Crystal & Case & Theory & Remark & Result \\
\hline
glassy In$_{2}$O$_{3}$ & 72 In atoms, defect-free quenched configuration #7 & r2SCAN with semicore states & such values missed their lab check, which had only other elements; a learned potential made the glass & average magnitude of the ¹¹⁵In quadrupole coupling constant C_Q over all In atoms 221 MHz; magnitude of the ¹¹⁵In quadrupole coupling constant C_Q averaged over the 6 atoms with 4 O nearest neighbors 276 MHz; magnitude of the ¹¹⁵In quadrupole coupling constant C_Q averaged over the 32 atoms with 5 O nearest neighbors 249 MHz; magnitude of the ¹¹⁵In quadrupole coupling constant C_Q averaged over the 34 atoms with 6 O nearest neighbors 185 MHz \\
amorphous indium zinc oxide with an atomic In:Zn ratio of 1:1 & 36 In atoms, defect-free quenched configuration #6 & LAK on r2SCAN geometries & such values missed their lab check, which had only other elements; a learned potential made the glass & average magnitude of the ¹¹⁵In quadrupole coupling constant C_Q over all In atoms 204 MHz; magnitude of the ¹¹⁵In quadrupole coupling constant C_Q averaged over the 15 atoms with 5 O nearest neighbors 237 MHz; magnitude of the ¹¹⁵In quadrupole coupling constant C_Q averaged over the 19 atoms with 6 O nearest neighbors 164 MHz \\
amorphous indium gallium zinc oxide with an atomic ratio of In:Ga:Zn = 1:2:1 & 18 In atoms, defect-free quenched configuration #5 & LAK on r2SCAN geometries & such values missed their lab check, which had only other elements; a learned potential made the glass & average magnitude of the ¹¹⁵In quadrupole coupling constant C_Q over all In atoms 238 MHz; magnitude of the ¹¹⁵In quadrupole coupling constant C_Q averaged over the 10 atoms with 5 O nearest neighbors 263 MHz; magnitude of the ¹¹⁵In quadrupole coupling constant C_Q averaged over the 7 atoms with 6 O nearest neighbors 207 MHz \\